Calculated properties

According to r2SCAN+rVV10, ScCuIn2 [Cmcm] has a bulk modulus of 89 GPa.
At the r2SCAN+U level, Rb2VO3 [Cmcm] shows a bulk modulus of 58 GPa.
According to r2SCAN, Ho2Cr2C3 [C2/m] has a bulk modulus of 160 GPa.
According to r2SCAN, RaGe6N8 [Imm2] has a bulk modulus of 134 GPa.
At the r2SCAN level, BaCa2(AsO4)2 [R-3] shows a bulk modulus of 88 GPa.
At the r2SCAN+U level, Ba2TiSi2O8 [P4bm] shows a bulk modulus of 90 GPa. Experimentally, it has a bulk modulus of 56.9 GPa (fresnoite, single crystal, 298 K, adiabatic).
According to PBEsol, Ti8Nb [P6/mmm] has a bulk modulus of 126 GPa.
At the r2SCAN level, Y2CuAl3 [Cm] shows a bulk modulus of 82 GPa.
At the r2SCAN level, Ra3RuO7 [P4/mbm] shows a bulk modulus of 77 GPa.
According to r2SCAN, Ni15Zn4Sb [P4/mmm] has a bulk modulus of 192 GPa.
At the r2SCAN+rVV10 level, Ta8Ru [I4/mmm] shows a bulk modulus of 221 GPa.
According to PBEsol, Y2TiAl3 [R-3m] has a bulk modulus of 83 GPa.